HSE06 gives InAl₃Zn₂Si₂N₈ (C2) an average distance from Al to its 4 nearest neighbors of 1.900 angstrom and an average distance from In to its 4 nearest neighbors of 2.098 angstrom.
r2SCAN gives In4AlGaP4Sb2 (Cm) an average distance from Al to its 4 nearest neighbors of 2.505 angstrom and an average distance from Ga to its 4 nearest neighbors of 2.501 angstrom.
r2SCAN gives In₃AlGa₄As₆Sb₂ (Cm) an average distance from Al to its 4 nearest neighbors of 2.547 angstrom and an average distance from In to its 4 nearest neighbors of 2.657 angstrom.
r2SCAN gives In₃AlO₄ (Amm2) an average distance from Al to its 4 nearest neighbors of 1.887 angstrom.
r2SCAN predicts that HgAlGaTe2Se2 (P1) has an average distance from Al to its 4 nearest neighbors of 2.520 angstrom.
HSE06 gives Al₄GaBP₆ (Cm) an average distance from Al to its 4 nearest neighbors of 2.348 angstrom.
HSE06 gives AlScHg₄Rb₂Te₈ (P222) an average distance from Al to its 4 nearest neighbors of 2.642 angstrom.
HSE06 predicts that Ga₃Al₃P₅As (P1) has an average distance from Al to its 4 nearest neighbors of 2.382 angstrom.
HSE06 gives InAl₂As₃ (Cmc2₁) an average distance from Al to its 4 nearest neighbors of 2.461 angstrom.
r2SCAN+D3(BJ) gives Al₅InSe₅S (Cm) an average distance from Al to its 4 nearest neighbors of 2.472 angstrom.
r2SCAN predicts that Ga₃AlSe₂S₂Te₂ (P1) has an average distance from Al to its 4 nearest neighbors of 2.400 angstrom.
HSE06 predicts that GaAl₃PAs₂Sb (P1) has an average distance from Al to its 4 nearest neighbors of 2.488 angstrom.
r2SCAN gives Zr4Co4AlGa (C2/m) an average distance from Al to its 4 nearest neighbors of 2.439 angstrom and an average distance from Ga to its 4 nearest neighbors of 2.448 angstrom.
HSE06+D3 predicts that Ga₆InAlTe₄Se₄ (P1) has an average distance from Al to its 4 nearest neighbors of 2.582 angstrom.
HSE06 gives GaAlAg₂Se₄ (Pc) an average distance from Al to its 4 nearest neighbors of 2.402 angstrom and an average distance from Ga to its 4 nearest neighbors of 2.424 angstrom.
r2SCAN predicts that Ag2Al2SSe3 (C2) has an average distance from Al to its 4 nearest neighbors of 2.360 angstrom.